DFT results

| Crystal | Space group | Case | Theory | Result | experimental value |
|---|---|---|---|---|---|
| SnZn$_{5}$S$_{2}$Se$_{4}$ | C2/m | - | HSE | calculated smallest direct gap 1.320 eV | - |
| Bi2SbGaSe6 | R3m | - | HISS+SOC | calculated smallest direct gap 0.309 eV | - |
| LaTlSeTe | P-6m2 | - | PBE0 | calculated smallest direct gap 3.340 eV | - |
| Ca2H3Br | P-3m1 | +0.8% uniaxial strain along [0001] | HSE | calculated smallest direct gap 2.878 eV; energy relative to the unstrained cell 0.189 meV/atom; uniaxial stress, positive in tension 0.630 GPa | - |
| Cd4HgZnTe6 | P3m1 | +2% uniaxial strain along [0001] | GGA-PBEsol | calculated smallest direct gap 0.183 eV | - |
| LiAgB$_{2}$S$_{4}$ | I-4 | under +3.38% shear between [110] and [001] | BLYP | calculated smallest direct gap 2.686 eV | - |
| ZrTiPd$_{2}$Si$_{2}$ | R3m | - | AM05 | calculated smallest direct gap 1.210 eV | - |
| C$_{7}$H$_{5}$P | Pc | - | evGW0@r²SCAN | calculated smallest direct gap 5.832 eV | - |
| SrAuO$_{2}$ | C2/m | ε_[010] = -1.5%, uniaxial | evGW@r²SCAN | calculated smallest direct gap 3.907 eV | - |
| BaMgAg$_{2}$P$_{2}$O$_{8}$ | P-3 | - | mBJ | calculated smallest direct gap 4.785 eV | - |
| rutile stannic oxide | - | +3% (100) biaxial strain | r²SCAN+rVV10 | calculated smallest direct gap 1.492 eV | unstrained SnO2 (rutile, P42/mnm): band gap = 3.5 eV |
| Bi$_{4}$Te$_{4}$SeS | P2/m | ε = -2.25% along [010], all other strain components zero | r²SCAN+D3(BJ) | calculated smallest direct gap 0.570 eV | - |
| lead zinc tungstate (Pb$_{2}$ZnWO$_{6}$) | Fm-3m | - | r²SCAN+rVV10 | calculated smallest direct gap 3.121 eV | - |
| YRhH6 | R-3m | -3% uniaxial strain along [0001] | PBE0 | calculated smallest direct gap 3.752 eV | - |
| Ti$_{2}$Ag$_{2}$ZnF$_{14}$ | C2/m | - | r²SCAN | calculated smallest direct gap 0.767 eV | - |
| lanthanum trifluoride (LaF$_{3}$) | P6$_{3}$/mmc | - | GGA-PBEsol | calculated smallest direct gap 6.117 eV | LaF3 (P-3c1): band gap = 9.7 eV |